DFT results

compound; system; theory; density of states within about 0.2 eV of the Fermi level [states/eV per atom]
Rh; (001) slab, thickness: approx. 9 Å; DFT-LDA; 1.523